Simulation summary

When a surface Hf atom (bonded to 5 O, and to C of the adsorbate; 0.7 Å below the adsorbate-free surface's top heavy atom) beside intact adsorbed InMe3 on bare m-HfO2(001) surface (coverage = 0.95/nm2) is calculated with r²SCAN+rVV10 (remark: the surface is metastable, as it has a lower form), the shortest bond length Hf-O is 2.01 Å, the longest bond length Hf-O is 2.58 Å and the bond length Hf-C (to the adsorbate) is 2.38 Å.